Simulation summary

Crystal & System & Method & Remark & Result \\
\hline
(Cp)* → CHCHCHCHCH* step on the Ir(100) surface & - & RPBE//rev-vdW-DF2 & - & activation energy from the adsorbed reactant 0.98 eV \\
loss of one N atom from adsorbed N$_{2}$O to the Rh(111) surface, leaving NO* and N*, at a CO precoverage of 9.9 per nm² & slab area 1.01 × 10⁻¹⁴ cm² per cell & rev-vdW-DF2 & this method missed its lab check on clean surfaces' barriers; the barrier may be too high, as the path starts above the reactants' lowest state; the barrier may be too low, as DFT didn't follow the whole path; an earlier saddle may be higher & activation energy from the adsorbed reactant 0.78 eV; reverse activation barrier from the separately adsorbed products 1.43 eV; transition-state energy referenced to the vapour-phase reactant 0.24 eV; transition-state destabilization relative to the clean surface, both energies referenced to the gas (positive = less stable) 0.64 eV \\